DFT results

We ran WC on a Si$_{\mathrm{Ge}}$ center in a sheet of Sb$_2$Ge$_3$O$_9$ (1 in 6) and found that its electron affinity is 2.24 eV.
When orthorhombic SrZrO$_3$ (001) [#62] (5.8 Å film) is calculated with DFT-PBE, the ionization potential (IP) is 4.94 eV.